DFT results

Q: What does r2SCAN molecular dynamics give for the recoil ejection of SiF from the surface of Si(100)-(2×1):Cl surface (one Cl per dimer atom) after substitution of F for Cl at 5.1 sites/nm² (SiF with 3 Si-Si bonds to the surface given 8.482 eV of translational energy straight out along the normal, its Si starting 1.93 Å under the highest atom, single run in a 1.18 nm² cell at 0 K)?
A: The potential energy gain after 103.2 fs is 6.47 eV, the potential energy gain after 126.07 fs is 6.68 eV and the potential energy gain after 155.49 fs is 6.78 eV.

Task: estimate the r2SCAN molecular dynamics result for one impact of a neutral 4 eV Xe atom on bare (111) face of Pt (incident angle 45° (0° = normal), undeflected path 0.94 Å from one Pt and 1.90 Å from a second, both in the top layer, sample at 0 K, depths referenced to the topmost host atom, negative outward) (remark: the total energy wasn't well conserved; one trajectory, not a mean).
Answer: potential energy gain after 1.3 fs -0.07 eV, potential energy gain after 27.2 fs -0.10 eV, potential energy gain after 53.6 fs -0.13 eV, potential energy gain after 80.1 fs -0.05 eV, potential energy gain after 107.3 fs 0.55 eV and potential energy gain after 125.1 fs 1.14 eV